Crystal  Symmetry  System  Theory  Remark  Result
FeMoO4  F-43m  Ta dopant on a Mo site, 1 of 4 replaced  r2SCAN  -  density of states within about 0.4 eV of the Fermi level 0.324 states/eV per atom; spin polarisation near the Fermi level -100 %; net spin moment of the cell 17 μB; largest spin moment on one atom 3.587 μB
Ti5ZnGa2  C2/m  Hg dopant on a Zn site, 1 of 4 replaced  r2SCAN+D3(BJ)  -  density of states within about 0.4 eV of the Fermi level 0.892 states/eV per atom
Sc2Ti2BiSb  I4mm  neutral Sb-on-Ti antisite, 30-site supercell  HSE12s  -  density of states within about 0.4 eV of the Fermi level 0.745 states/eV per atom
AuCu4Sn  F-43m  Ga dopant on a Sn site, 1 of 4 replaced  HSE06  -  density of states within about 0.4 eV of the Fermi level 0.315 states/eV per atom
MnFe5CoNi5  P4mm  -  PBEsol  -  density of states within about 0.4 eV of the Fermi level 0.992 states/eV per atom; spin polarisation near the Fermi level -5.44 %; shear modulus (Hill average) 114.5 GPa; Young's modulus (Hill average) 292.7 GPa; elastic constant C11 428.7 GPa; elastic constant C12 49.29 GPa
Cr3Si  Pm-3n  Na substituting for Cr, 1 in 24  r2SCAN+rVV10  doubtful  density of states within about 0.4 eV of the Fermi level 0.640 states/eV per atom; spin polarisation near the Fermi level 3.49 %; net spin moment of the cell 1.202 μB; largest spin moment on one atom 1.671 μB
Ba6Ga2O  P21/c  La dopant on a Ba site (site 1 of 3), 1 of 24 replaced  r2SCAN  -  density of states within about 0.4 eV of the Fermi level 0.855 states/eV per atom
BaMoO3  R-3m  neutral Mo monovacancy (site 1 of 2), 30-site supercell  r2SCAN+D3(BJ)  -  density of states within about 0.4 eV of the Fermi level 0.242 states/eV per atom; spin polarisation near the Fermi level 73.93 %; largest spin moment on one atom 0.973 μB
Cu4Zn3  I4/mmm  -  r2SCAN  -  density of states within about 0.4 eV of the Fermi level 0.253 states/eV per atom
LaPt4Zn2Al  R-3m  neutral Pt-on-La antisite, 32-site supercell  r2SCAN+SOC  -  density of states within about 0.4 eV of the Fermi level 0.395 states/eV per atom
Sr3Ni4Sb4  I-42m  La dopant on a Sr site, 1 of 9 replaced  HSEsol  -  density of states within about 0.4 eV of the Fermi level 0.422 states/eV per atom
RhPdNiAl  F-43m  neutral Pd-on-Al antisite, 32-site supercell  r2SCAN+rVV10  -  density of states within about 0.4 eV of the Fermi level 0.674 states/eV per atom; spin polarisation near the Fermi level -61.14 %; largest spin moment on one atom 1.036 μB
Sc5SbSe4  C2/m  -  PBEsol  -  density of states within about 0.4 eV of the Fermi level 0.551 states/eV per atom
ordered BaMgAl0.75Ga0.25  I4mm  -  r2SCAN  -  density of states within about 0.4 eV of the Fermi level 0.699 states/eV per atom; energy of mixing from BaMgGa and BaMgAl in the P4/nmm structure 0.932 meV/atom
Mg3Sc4Al  P4/mmm  -  r2SCAN  -  density of states within about 0.4 eV of the Fermi level 0.832 states/eV per atom
Ba2Sr3InGa5  P-6m2  Sc substituting for Sr (14-fold site), 1 in 12  r2SCAN  -  density of states within about 0.4 eV of the Fermi level 0.562 states/eV per atom
C14 Laves phase BaMg2  -  -  HSE06  -  density of states within about 0.4 eV of the Fermi level 0.665 states/eV per atom
Ce3AlN  Pm-3m  -  r2SCAN  -  density of states within about 0.4 eV of the Fermi level 1.476 states/eV per atom; spin polarisation near the Fermi level 55.65 %; largest spin moment on one atom 0.780 μB
VPd5Au2  I4/mmm  neutral H interstitial, 32-atom cell  HSE06  doubtful: the cells may be in different spin or electronic states, so their differences needn't come from the stated change  density of states within about 0.4 eV of the Fermi level 0.315 states/eV per atom
Sr2PtNi3Ge4  C222  Cu substituting for Ni (4-fold site), 1 in 9  SG4  -  density of states within about 0.4 eV of the Fermi level 0.541 states/eV per atom
ZrMnRh2  Fm-3m  -  r2SCAN+rVV10  -  density of states within about 0.4 eV of the Fermi level 0.365 states/eV per atom; spin polarisation near the Fermi level 4.04 %; largest spin moment on one atom 4.184 μB
YAl2In3Te6  C2/m  -  LDA  -  density of states within about 0.4 eV of the Fermi level 0.299 states/eV per atom
Ca2Rh3Pt  R-3m  Ag dopant on a Rh site, 1 of 12 replaced  LDA  -  density of states within about 0.4 eV of the Fermi level 0.741 states/eV per atom
Ba2Pt3AgSn4  P-4m2  neutral Sn-on-Pt antisite (5-fold site), 30-site supercell  r2SCAN  -  density of states within about 0.4 eV of the Fermi level 0.467 states/eV per atom